CsI6PtRb (space group F-43m, cubic) was studied in DFT (PBE) (remark: doubtful), where its directional harmonic mean hole mass ⟨1/mh*⟩⁻¹ equals 0.965 m_e. Within DFT (PBEsol), a neutral W-on-Mo antisite (W_Mo) (site 2 of 3) in MoSi4W (space group P2, monoclinic) (calculated in a cell of 36 atoms) is found to have a mean outward NN displacement Δr around the defect of 0.004 angstrom and a largest displacement of a host atom of 0.008 angstrom. NiPd (11-20) (space group R-3m, rhombohedral) (film 5.3 angstroms in thickness) was studied in DFT (PBEsol), where its mean density of states in a window of roughly ±0.2 eV centred on EF equals 1.756 states/eV per atom, its spin polarization around the Fermi energy equals -83.00 % and its maximum site-projected spin moment equals 0.973 μ_B. BaGeMn (100) (space group P4/nmm, tetragonal) (film 3.9 angstroms in thickness) was studied in DFT (PBE) (remark: doubtful: it includes the strain energy of another functional's geometry), where its surface energy γ equals 0.8 J m-2. GeO8SiSn2 (space group Pm, monoclinic) was studied in DFT (PBE), where its calculated bandgap equals 1.2 eV. 2H-zinc(II) sulfide (10-10) (film 6.6 angstroms in thickness) was studied in GLLB-SC, where its calculated bandgap equals 4.2 eV. Measurements on bulk ZnS (2H, P63mc) find a band gap of 3.91 eV (2 K, gap at Gamma). Within vdW-DF-cx, AgF6Si (space group P-1, triclinic) is found to have an E_f of -2.4 eV/atom. The (100) surface of TiNiGe2 (space group Pmn21) (3.9 Å film) was studied in DFT (PBEsol), where its E_vac − EF equals 4.5 eV. A Se dopant on a P site (Se_P) in zincblende aluminium phosphide (space group F-43m, cubic) (substituted fraction x = 1/16) was studied in PBE+D3 (remark: doubtful), where its total spin magnetic moment of the cell equals 0.075 μ_B and its maximum site-projected spin moment equals 0.001 μ_B. The (11-20) surface of L11 NiCu (space group R-3m) (4.9 Å film) was studied in DFT (r2SCAN), where its net magnetic moment μ equals 0.3 μB/atom. Within PBE+D3(BJ), Bi4Te3SSe2 (space group Pm) is found to have an electron effective mass m* of 0.13 m_e. Within DFT-LDA, Pt3S2Se4 (space group C2/m) (remark: doubtful) is found to have a mean density of states in a window of roughly ±0.4 eV centred on EF of 0.235 states/eV per atom.